{"compound": "HMnO2", "space_group": "P21/c", "system": "+1.5% [100] uniaxial strain", "method": "DFT (LDA)", "density of states within about 0.4 eV of the Fermi energy [states/eV per atom]": 0.426, "spin polarization ratio near the Fermi energy [%]": -91.15, "maximum local spin moment [μB]": 1.872, "E_strain [meV atom⁻¹]": 1.635, "uniaxial stress (+ tensile, − compressive) [GPa]": 5.176}
{"compound": "skutterudite cobalt triphosphide", "method": "DFT-PBE", "remark": "doubtful", "density of states within about 0.4 eV of the Fermi energy [states/eV per atom]": 0.050}
{"compound": "MgSb2", "space_group": "Amm2", "method": "DFT-PBEsol", "density of states within about 0.4 eV of the Fermi energy [states/eV per atom]": 0.456, "energy difference ΔE with respect to the P21/m phase [meV atom⁻¹]": 42.20}
{"compound": "CrTiNbN3", "space_group": "P3m1", "method": "WC", "density of states within about 0.4 eV of the Fermi energy [states/eV per atom]": 0.440, "spin polarization ratio near the Fermi energy [%]": -0.33, "maximum local spin moment [μB]": 2.107}
{"compound": "Si11C", "space_group": "Cm", "system": "+4.5% shear, axes [010] and [001]", "method": "DFT-PBE", "density of states within about 0.4 eV of the Fermi energy [states/eV per atom]": 0.081}
{"compound": "tellurium", "space_group": "Pm-3m", "system": "at 4 GPa", "method": "DFT-r2SCAN", "density of states within about 0.4 eV of the Fermi energy [states/eV per atom]": 0.508}
{"compound": "Zr2WTiO8", "space_group": "Pm", "method": "LDA+U", "remark": "doubtful", "density of states within about 0.4 eV of the Fermi energy [states/eV per atom]": 0.422}
{"compound": "Sc3C2F", "space_group": "P-3m1", "system": "ordered P-3m1 structure with 17% unlike-atom pairs", "method": "DFT-PBEsol", "density of states within about 0.4 eV of the Fermi energy [states/eV per atom]": 0.516, "ΔE relative to the P-3m1 ordered structure (33% unlike pairs) [meV atom⁻¹]": 306.7}
{"compound": "TaMoSn2S8", "space_group": "Pmm2", "method": "PBE+D3(BJ)", "density of states within about 0.4 eV of the Fermi energy [states/eV per atom]": 0.394}
{"compound": "one-dimensional long-period superstructure PdCu3", "space_group": "P4/mmm", "system": "at 4.5 GPa", "method": "vdW-DF-C09", "density of states within about 0.4 eV of the Fermi energy [states/eV per atom]": 0.281}
{"compound": "ZrTaW4N6", "space_group": "P3m1", "system": "ε_biax = +1% in the (0001) plane", "method": "DFT-PBE", "density of states within about 0.4 eV of the Fermi energy [states/eV per atom]": 0.436}
{"compound": "La5Si3", "space_group": "P63/mcm", "system": "with the lattice vectors of La5Ge3", "method": "DFT-PBE", "density of states within about 0.4 eV of the Fermi energy [states/eV per atom]": 1.056}